P63/mmc NiSb(10-11) on F-43m ZnS(110) by r2SCAN+rVV10 with HSE06 band edges (remark: this method failed a lab check: a barrier's change between two metals on one substrate) -> Ec − EF at the interface 1.42 eV, EF − Ev at the interface 1.98 eV
palladium hafnium oxide (PdHf3O8) (Pnc2) by r²SCAN -> cell volume per atom 12 Å3/atom
Zr2InN (0001) on a SrSnO3 (001) substrate by r2SCAN+rVV10 -> shortest film–substrate distance 2.11 Å, interfacial dipole energy 1.04 eV
film of SnO2 (100) on AgAlO2 (11-20) by r2SCAN+rVV10 with HSE06 band edges -> valence band offset Ev(SnO2) − Ev(AgAlO2) -2.23 eV, conduction band offset Ec(SnO2) − Ec(AgAlO2) -2.25 eV
P63/mmc Ti3AlC2(0001) on P63mc AlN(0001)A by r2SCAN+rVV10 (remark: this method failed a lab check: work of separation) -> work of separation (WoS) 4.42 J/m2
P63/mmc Hf(10-10) on Pmc21 AlGaN2(110) [wurtzite (10-10)], fit 2 by r2SCAN+rVV10 (remark: this method failed a lab check: work of separation) -> work of separation (WoS) 4.15 J/m2
P4/nmm BiOCl(001) on P212121 As2O5(100) by r2SCAN+rVV10 -> work of separation (WoS) 0.218 J/m2, shortest film–substrate distance 1.66 Å, interfacial dipole energy -1.23 eV
film of PbF4 (001) on MgF2 (100) by r2SCAN+rVV10 with HSE06 band edges -> valence band offset Ev(PbF4) − Ev(MgF2) 0.909 eV, conduction band offset Ec(PbF4) − Ec(MgF2) -4.97 eV
NdPtAl intermetallic (Pnma) by r²SCAN (remark: 4f moments left out) -> net magnetization 0.0 Bohr magnetons per atom
film of rhombohedral Al2O3 (01-12) on polar orthorhombic ZrO2 (110) by r2SCAN+rVV10 with HSE06 band edges -> valence band offset Ev(Al2O3) − Ev(ZrO2) -0.492 eV, conduction band offset Ec(Al2O3) − Ec(ZrO2) 2.20 eV
(111)-oriented gamma′-Ni3Al surface (Pm-3m) by PET-MAD -> non-dissociative H2O adsorption energy for structures optimised and evaluated with a machine-learning interatomic potential -0.39 eV
GaP (111)B on a Ca2PI (0001) substrate by r2SCAN+rVV10 -> work of separation (WoS) 0.116 J/m2, shortest film–substrate distance 2.54 Å, interfacial dipole energy -0.262 eV
Pt4InSn intermetallic (Amm2), (001)-oriented surface by r²SCAN -> surface formation energy 1.0 J/m2
TiSb2 (110)/AlGaN2 (100) [wurtzite (11-20)] interface by r2SCAN+rVV10 with HSE06 band edges (remark: this method failed a lab check: a barrier's change between two metals on one substrate) -> Ec − EF at the interface 1.41 eV, EF − Ev at the interface 2.98 eV
ZnS (110) contacted by Au by r2SCAN with HSE06 band edges (remark: this method failed a lab check: a barrier's change between two contacts on one III–V crystal; this method failed a lab check: a barrier's change between two nitrides or other such compounds on Si or Ge) -> Ec − EF at the interface 1.60 eV, EF − Ev at the interface 1.76 eV; vs observed: Au on ZnS: Schottky barrier for electrons = 2 eV (298 K, vacuum-cleaved surface, photoresponse)
TaB2 (10-11) on a CuAlTe2 (110) substrate by r2SCAN+rVV10 -> shortest film–substrate distance 2.08 Å, interfacial dipole energy -0.0937 eV
P-6m2 ZrTe(10-11) on Pn-3m Cu2O(110) by r2SCAN+rVV10 (remark: this method failed a lab check: work of separation) -> work of separation (WoS) 3.41 J/m2
Pt (001)/Ca-terminated orthorhombic perovskite-type CaSnO3 (010) stack by r2SCAN+rVV10 (remark: this method failed a lab check: a work of adhesion's change between two substrates) -> interfacial cleavage energy 1.44 J/m2, effective work of adhesion min(W_sep, 2γ_metal) 1.44 J/m2, Young–Dupré contact angle 115 degrees
WC (10-10) on a LaGa2 (10-12) substrate by r2SCAN+rVV10 -> work of separation (WoS) 2.68 J/m2, shortest film–substrate distance 2.07 Å, work function of WC minus that of LaGa2 2.86 eV
Fm-3m NaCl(100) on I4/mcm AgAuF4(100) by r2SCAN+rVV10 -> work of separation (WoS) 0.454 J/m2, shortest film–substrate distance 2.36 Å, interfacial dipole energy -0.645 eV
Ti (0001) on a Ba2Bi2O5 (100) substrate by r2SCAN+rVV10 -> shortest film–substrate distance 1.94 Å, interfacial dipole energy 1.18 eV
TiN (100)/MgO (100) interface, fit 2 by r2SCAN+rVV10 with HSE06 band edges (remark: this method failed a lab check: a barrier's change between two metals on one substrate) -> Ec − EF at the interface 2.85 eV, EF − Ev at the interface 3.85 eV
film of SrS (100) on SrTiO3 (110), fit 2 by r2SCAN+rVV10 with HSE06 band edges -> valence band offset Ev(SrS) − Ev(SrTiO3) 1.36 eV, conduction band offset Ec(SrS) − Ec(SrTiO3) 1.44 eV
BeGa2GeN4 (Pmn21) by HSE -> calculated band gap Eg 4.0 eV